Computed values

crystal	space group	method	result
scheelite-type barium tungstate	-	mTASK	calculated bandgap 6.13 eV
Cu2AlFeS4	I-4	GGA-PBEsol	E_f -0.56 eV/atom